First-principles data

Sn$_3$Pb$_3$S$_2$Se$_4$ in No. 5, ε$_{biax}$ = +1% in the (010) plane by r²SCAN+SOC -> average volume per atom 28 Å³/atom